CsKAl2Te4 in No. 5 by PET-OMAD-S (machine-learned potential) (remark: doubtful: the cell and its end members may not have kept one structure) => energy of mixing from CsAlTe2 and KAlTe2 in the C2/c structure 9.965 meV/atom